Simulation summary

compound, case, functional, remark, result
hydrogen interstitial (H_i) in a-InGaZnO4 quenched at a rate of 270 K/ps, 168-atom sample no. 8, DD-PBE0 + transition-state theory with r²SCAN prefactors, "a learned potential made the glass; the activation energy is too high, to judge by measurements; the highest saddle's energy is only estimated", "activation energy of the defect's diffusivity at charge +1, 100 to 400 °C 1.10 eV; log10 of the diffusion pre-exponential factor D0 in cm²/s, charge state +1, 100 to 400 °C -1.7"
interstitial H in amorphous In-Ga oxide (In:Ga = 1:1), 180-atom sample no. 5, HSE06 + transition-state theory with r²SCAN prefactors, "a learned potential made the glass; the activation energy is too high, to judge by measurements", "activation energy of the defect's diffusivity at charge +1, 100 to 400 °C 1.36 eV; log10 of the diffusion pre-exponential factor D0 in cm²/s, charge state +1, 100 to 400 °C -0.6"
V_O in a-In-Ga-O (In:Ga = 2:1), 180-atom sample no. 2, HSE06 + transition-state theory with r²SCAN prefactors, a learned potential made the glass; not checked against measurements; the highest saddle's energy is only estimated, "activation energy of the defect's diffusivity at charge +2, 100 to 400 °C 1.27 eV; log10 of the diffusion pre-exponential factor D0 in cm²/s, charge state +2, 100 to 400 °C -1.1"
O vacancy in amorphous In–Ga–Zn–O with a cation ratio In:Ga:Zn of 2:3:1, 174-atom sample no. 6, r²SCAN + transition-state theory, a learned potential made the glass; not checked against measurements; a lower path may be missing, "activation energy of the defect's diffusivity at charge +2, 100 to 400 °C 1.96 eV; log10 of the diffusion pre-exponential factor D0 in cm²/s, charge state +2, 100 to 400 °C -0.7"